Simulation summary

1. Ca3Ru4Ge4 (I-43m): r2SCAN nearest-neighbour bond length d(Ru–Ge) 2.39 Å, nearest-neighbour bond length d(Ca–Ge) 3.10 Å
2. TiV2W (Fm-3m): r2SCAN nearest-neighbour bond length d(Ti–V) 2.69 Å, nearest-neighbour bond length d(V–W) 2.69 Å
3. NaCa2TcO5 (Immm): r2SCAN nearest-neighbour bond length d(Tc–O) 1.89 Å, nearest-neighbour bond length d(Ca–O) 2.26 Å, nearest-neighbour bond length d(Na–O) 2.85 Å
4. C15H13FN2O3 (P-1): r²SCAN+rVV10 nearest-neighbour bond length d(H–O) 0.98 Å, nearest-neighbour bond length d(H–N) 1.02 Å, nearest-neighbour bond length d(C–H) 1.08 Å, nearest-neighbour bond length d(C–O) 1.24 Å, nearest-neighbour bond length d(C–F) 1.35 Å, d_NN(C–C) 1.38 Å
5. Ac(OH)2I (P21/m): r²SCAN+rVV10 nearest-neighbour bond length d(O–H) 0.97 Å, nearest-neighbour bond length d(Ac–O) 2.53 Å, nearest-neighbour bond length d(H–I) 2.92 Å
6. ScAu7Zn5 (Imm2): r2SCAN d_NN(Zn–Zn) 2.62 Å, nearest-neighbour bond length d(Au–Zn) 2.64 Å, nearest-neighbour bond length d(Sc–Au) 2.93 Å
7. TiO(SO4)·H2O (P212121): r2SCAN nearest-neighbour bond length d(H–O) 0.97 Å, nearest-neighbour bond length d(S–O) 1.46 Å, nearest-neighbour bond length d(Ti–O) 1.75 Å
8. double perovskite Ba2EuNbO6 (Fm-3m): r2SCAN nearest-neighbour bond length d(Nb–O) 1.99 Å, nearest-neighbour bond length d(Eu–O) 2.28 Å, nearest-neighbour bond length d(Ba–O) 3.02 Å
9. Cd2Os(CN)6 (P-31m): r2SCAN nearest-neighbour bond length d(C–N) 1.17 Å, nearest-neighbour bond length d(Os–C) 2.01 Å, nearest-neighbour bond length d(Cd–N) 2.36 Å
10. CaY2Sn2 (P4/mbm): r2SCAN d_NN(Sn–Sn) 2.87 Å, nearest-neighbour bond length d(Ca–Sn) 3.17 Å, nearest-neighbour bond length d(Y–Sn) 3.19 Å
11. Ca3CeNp2P6 (C2/m): r2SCAN nearest-neighbour bond length d(Np–P) 2.81 Å, nearest-neighbour bond length d(Ce–P) 2.85 Å, nearest-neighbour bond length d(Ca–P) 2.95 Å
12. Ra2OCl2 (Ibam): r²SCAN+rVV10 nearest-neighbour bond length d(Ra–O) 2.56 Å, nearest-neighbour bond length d(Ra–Cl) 3.28 Å
13. Y3Pd2Sn4 (C2/m): r2SCAN nearest-neighbour bond length d(Pd–Sn) 2.70 Å, nearest-neighbour bond length d(Y–Pd) 3.00 Å
14. La3Ge5 (Cmcm): r2SCAN d_NN(Ge–Ge) 2.66 Å, nearest-neighbour bond length d(La–Ge) 3.04 Å
15. PbGdAuTe3 (Cmcm): r²SCAN+rVV10 nearest-neighbour bond length d(Au–Te) 2.77 Å, nearest-neighbour bond length d(Gd–Te) 3.12 Å, nearest-neighbour bond length d(Pb–Te) 3.28 Å
16. CsEuO2 (P63/mmc): r2SCAN nearest-neighbour bond length d(Eu–O) 2.38 Å, nearest-neighbour bond length d(Cs–O) 3.09 Å